[HSE06 ΔSCF on r2SCAN+rVV10 geometries] hydroxylated monoclinic ZrO2(-111), with 4.5 bridging OH per nm², surface Zr atom (bonded to 6 O, and to O of the adsorbate; 1.5 Å below the adsorbate-free surface's top heavy atom) beside the adsorbed product of the step (O)2Zr(C5H5)(NMe2)* + H2O → (O)2Zr(C5H5)(OH)* + HNMe2 (earlier: ZrCp(NMe2)3 binds at O-H and loses NMe2 as HNMe2, then the grafted group loses NMe2 as HNMe2 to another O-H), coverage 0.75 per nm² (remark: its lab check passed, but had no case like this; the product may have lower forms; less sure for a transition metal in a compound): ΔBE(Zr 3d5/2) vs. the substrate peak = 0.05 eV